A chlorine interstitial in BiSbTe3 (P2/m, no. 10) (ordered alloy) was studied in r2SCAN+rVV10, where its QTAIM charge of the Cl atom with the defect in the +1 charge state equals -0.61 e and its QTAIM charge of the Cl atom with the defect in the -1 charge state equals -0.71 e.